Calculated properties

| compound | symmetry | system | functional | remark | calculated band gap [eV] |
|---|---|---|---|---|---|
| hexagonal Ti₃IrPdIn₃ | No. 174 | - | r²SCAN+SOC | - | 0.00 |
| tetragonal Cs₂MoF₅ | No. 123 | - | DSH | not the ground state | 7.20 |
| triclinic Al₂Ge₄O₁₁ | No. 2 | using the Al₂Si₄O₁₁ cell parameters | SCAN+rVV10 | - | 2.29 |
| TaC2 | P6/mmm | - | rev-vdW-DF2 | - | 0.00 |
| monoclinic Rb₂PdCdHgCl₈ | No. 8 | - | HSE06 hybrid DFT | - | 3.35 |
| tetragonal Hf₃ZnAl₂ | No. 123 | - | r²SCAN+rVV10+SOC | - | 0.00 |
| Ta2CSi | Pmn21 | - | r2SCAN meta-GGA | - | 0.00 |
| BeCdO2 | Pmc21 | - | HSE06 hybrid DFT | - | 2.77 |